| formula | space group | case | functional | remark | result |
|---|---|---|---|---|---|
| Ti_Hf in the TiN(001)/m-HfO2(010)/TiN(001) stack with 3.7 excess O per nm² | - | distance to the outermost electrode plane 3.2 Å, interface 1, in HfO2 (monoclinic), coordination 6 O, sheet density 9.4×10¹³ cm⁻² | LAK | one site in one model | number of Bader electrons that the electrode gains from the defect 0.04; Bader charge of the Ti atom 2.37 e |
| Si | - | defect pair of H at an interstitial site and a substitutional S impurity (H_i–S_Si), +1 charge state, C_3v configuration | HSE06 at r2SCAN's lattice | - | bond length H-Si (at the defect, 64-site cell, one k-point) 1.522 Å; mean distance from S to 3 Si neighbours (for the defect's S, 64-site cell, one k-point) 2.323 Å |
| periodic bulk crystal of CuCl2 | C2/m | etch reaction CuCl2(s) + 2 CH3OH(g) → Cu(OCH3)2(g) + 2 HCl(g) | rev-vdW-DF2//r2SCAN+rVV10 | only r2SCAN+rVV10 has a lab check's verdict | overall reaction energy per atom removed 2.78 eV |
| amorphous InGaZnO4 (cooled at 3 K/ps) | - | In atom (with a share of the trapped electrons; neighbours O at 2.27, 2.30, 2.35, 2.44 and 2.51 Å; H at 2.03 Å; nearest metal Ga at 2.73 Å; 1.74 Å from the defect) at an O vacancy holding one H (charge -1; as H on metal; the missing O was bonded to 2 In and 1 Ga; nearest metals Ga at 1.7 Å, In at 1.8 Å, In at 2.2 Å, Ga at 3.3 Å and Zn at 3.5 Å) | HSE06 ΔSCF on r2SCAN geometries | not checked against measurements; a learned potential made the glass; it may ionize in a larger cell; metals trap two of the electrons, and in HSE06 such forms are almost never as stable as charge +1; without the cell's charged background, about 0.2 eV higher per unit of positive charge | core-level In 3d binding-energy shift (relative to its element's mean in the defect-free film) -0.25 eV |